r2SCAN meta-GGA predicts that SmTl₃ [Pm3̄m] has a crystal density of 11.72 g/cm³, an energy relative to the most stable decomposition products of -50 meV per atom and a N(EF) of 0.45 per eV per atom.